Simulation summary

r²SCAN+rVV10 gives MnV4Te4(30-2) (Cm, #8) a surface energy of 0.6 J/m^2. r2SCAN predicts that L10-ordered MnGa(201) has a surface energy of 1.4 J/m^2. r²SCAN+rVV10 predicts that Ba2Bi(112) (I4/mmm, #139) has a surface energy of 0.5 J/m^2. r²SCAN+rVV10 gives Cs2Sn2Se3(110) (P2_13, #198) a surface energy of 0.2 J/m^2.